Computed values

At the RPBE level, a (110) slab of Ni$_3$Sb$_4$Th$_3$ (space group I$\bar{4}$3d) shows an E$_{ads}$ of CH (RPBE) of 1.45 eV.